First-principles data

Crystal & Case & Method & Remark & Result \\
\hline
clean Si(100)-p(2×2) surface with asymmetric dimers & O atom (bonded to Mo, and to Si of the surface; O-Mo 1.89 Å, O-surface Si 1.68 Å) of intact adsorbed MoO2Cl2, coverage 0.85 per nm² & r²SCAN+rVV10 & at best metastable, as a reacted form is lower & vertical offset Δz from the highest non-H atom of the pre-adsorption surface 1.1 Å \\
non-crystalline Ga-Zn oxide of metal composition Ga:Zn = 1:2 & O atom (bonded to 1 Ga and 3 Zn; 3.90 Å from the defect) at interstitial H (charge +1; as a hydroxyl; nearest metals Zn at 2.3 Å, Zn at 2.4 Å, Ga at 2.6 Å, Zn at 2.7 Å and Zn at 3.1 Å) & HSE06 on r²SCAN geometries & such values missed their lab check; a learned potential made the glass; includes a lasting rearrangement of the glass; the sign means little, as η is near 1 & ¹⁷O quadrupole coupling constant (C_Q) -3.16 MHz \\